compound, case, method, remark, "EB(Hf 4f7/2) (adsorbate-free surface E_vac = 0, calibrated to one experimental line) [eV]"
hydroxylated m-HfO2(-111) with terminal and bridging OH coverages of 2.3 and 2.3 nm⁻², "surface Hf atom (bonded to 6 O, and to N of the adsorbate; 1.8 Å below the adsorbate-free surface's top heavy atom; one of 2 alike) beside the adsorbed product of the step O-H* + Sn(NMe2)4 → O-Sn(NMe2)3* + HNMe2, 0.76 nm⁻² coverage", PBEsol ΔSCF on r2SCAN+rVV10 geometries, "its lab check passed, but had no case like this; its calibration, in a metal, may not carry over; the product may have lower forms; less sure, as electrons probably drifted into a level that the hole pulls down; less sure for a transition metal in a compound", 21.02